DFT results

r²SCAN run on Pt2HfGa (space group P63/mmc) finished: formation energy = -1.08 eV per atom
r²SCAN run on Sc4CoPd2 (space group R-3m) finished: formation energy = -0.56 eV per atom
r²SCAN+rVV10 run on C6H16Cl4N2O4Pd (space group P-1) finished: formation energy = -0.61 eV per atom
r²SCAN run on SrCa3Ag (space group Cm) finished: formation energy = -0.12 eV per atom